Calculated properties

AlMe3 adsorbed on fluorinated bixbyite In2O3(111), with 3.4 bridging F per nm², coverage 0.56 per nm², intact / RPA+rSE@PBEsol//r2SCAN+rVV10 (remark: not checked against measurements; counts from the monomer, though the vapour can be largely dimers; at best metastable, as a reacted form is lower in r2SCAN+rVV10) / binding energy to the surface (negative if bound): -1.85 eV
intermediate (IM) on the aqueous-phase pathway for Sn–O bond breaking by HF in the Sn(OH)3-OSn(OH)3 cluster model of SnO2, 4 further explicit waters, etchant at 1 mol/L, a path on which the metal first binds the new group; at this point: with the bond whole and a new group other than water on the metal / ωB97M-V/SMD//B3LYP-D4 / Sn-O Wiberg bond order (bond to the leaving group): 0.40 / IAO partial charge of the central Sn: 1.99 e / charge of the departing O atom in the intrinsic atomic orbital basis: -0.85 e / Sn–F Wiberg index for the newly created bond: 0.46
the Σ3 (11-1)/(-1-15)[1-10] asymmetric tilt grain boundary in fcc Ag / r2SCAN (remark: this method missed its lab check; a lower structure may exist; may depend on the cell's size; the boundary is a wide layer) / grain boundary energy: 0.433 J m-2 / excess volume per area, ΔV/A: 0.14 Å
a-InZnO (In:Zn = 1:5), Zn atom (bonded to 4 O; 2.41 Å from the defect) at an O vacancy holding two H (charge +2; as one H on metal and a hydroxyl; the missing O was bonded to 3 In; nearest metals In at 2.1 Å, In at 2.2 Å, In at 2.9 Å, Zn at 3.5 Å and In at 3.6 Å) / HSE06 on r2SCAN geometries (remark: such values missed their lab check; a learned potential made the glass) / ⁶⁷Zn quadrupole coupling C_Q (eQV_zz/h): -16.9 MHz
hafnium oxide (HfO2) (Pca2_1), migration of the Mn interstitial, path: the lowest for long-range travel along one line, charge 0 / r2SCAN (remark: a change of spin could lower the barrier; not checked against measurements) / activation barrier for hopping: 2.20 eV
isolated Mo⁰–La⁰ atom pair, collision: head-on, energy: CM frame, electronic state: lowest found / scalar-relativistic ωB97M-V (remark: not checked against measurements) / turning-point distance for a collision energy of 1 eV: 1.836 Å / turning-point distance for a collision energy of 3 eV: 1.768 Å / turning-point distance for a collision energy of 10 eV: 1.633 Å / turning-point distance for a collision energy of 30 eV: 1.452 Å / turning-point distance for a collision energy of 100 eV: 1.208 Å / turning-point distance for a collision energy of 300 eV: 0.967 Å
α-Al2O3, substitutional C impurity at the Al site, charge +3, spin 1, about C1 symmetry, nucleus: C with 3 O at 1.29 to 1.30 Å, part of the defect, 2.84 Å from the atom with the most spin / HSE06 / A(¹³C) principal value (smallest in magnitude): -0.41 MHz / A(¹³C) principal value (second largest in magnitude): -0.88 MHz / largest-magnitude principal component of the carbon-13 HFC tensor: 0.99 MHz / core spin-polarisation contribution to the ¹³C Fermi contact term: -0.11 MHz
hydrogen interstitial in low-density a-InGaZnO4 with a density of 4.75 g cm⁻³, 168-atom supercell, sample 8 / r2SCAN + transition-state theory (remark: a learned potential made the glass; the activation energy is too high, to judge by measurements) / log10 of the defect diffusion coefficient in cm²/s at 100 °C, with the Fermi level at the CBM and trapping at charge -1: -25.0 / log10 of the defect diffusion coefficient in cm²/s at 200 °C, with the Fermi level at the CBM and trapping at charge -1: -20.1 / log10 of the defect diffusion coefficient in cm²/s at 300 °C, with the Fermi level at the CBM and trapping at charge -1: -16.9 / log10 of the defect diffusion coefficient in cm²/s at 400 °C, with the Fermi level at the CBM and trapping at charge -1: -14.7
amorphous SiO2 with 4.1 OH/nm², reaction O-[C5H13O2Si]* + HfCp2Me2 → O-Hf(C5H5)2Me* + [C5H13O2Si]Me (HfCp2Me2 = bis(cyclopentadienyl)dimethylhafnium) at a full inhibitor layer of trimethoxy(propyl)silane (bound by Si(nPr)(OMe)3 + H* → SiC5H13O2* + CH4O; 2.8 per nm²), less one molecule per cell,, simulation cell cross-section 1.45 nm² / ωB97M-V//r2SCAN+rVV10 (remark: not checked against measurements; a higher saddle may lie on the way; from a constrained structure, not a true saddle; one patch of a glass that a learned potential made; the slab has a lower form) / TS energy relative to separated reactants: 1.35 eV / barrier height measured from the adsorbed state: 2.24 eV
an isolated pair of neutral Cu and Ir atoms, lowest electronic state found, classical scattering by the repulsive part of the potential, Cu striking Ir at rest, by laboratory energy / scalar-relativistic r2SCAN (remark: not checked against measurements) / S_n at 133 eV: 211 eV Å² / S_n at 399 eV: 415 eV Å² / S_n at 1331 eV: 802 eV Å² / S_n at 3992 eV: 1360 eV Å²
P42/nmc-phase ZrO2 with 3.12% O-site vacancies left uncompensated, in its most stable orientation for a coherent match to the (001) plane of the polar polymorph under +2% biaxial strain, Zr32O62 supercell / r2SCAN+rVV10 (remark: not checked against measurements; the cell is held, and may deform if free; the atoms moved further after the cell was relaxed, which leaves some stress) / mean optical dielectric constant: 5.45
a-InZnO (In:Zn = 1:3), O atom (bonded to 1 In and 3 Zn; 3.27 Å from the defect) at an O vacancy holding one H (charge -1; as H on metal; the missing O was bonded to 1 In and 3 Zn; nearest metals Zn at 1.5 Å, Zn at 2.0 Å, Zn at 2.1 Å, In at 2.1 Å and In at 3.5 Å) / r2SCAN (remark: such values missed their lab check; a learned potential made the glass; it may ionize in a larger cell; metals trap two of the electrons, and in HSE06 such forms are almost never as stable as charge +1) / C_Q(¹⁷O): 2.97 MHz / EFG tensor asymmetry: 0.89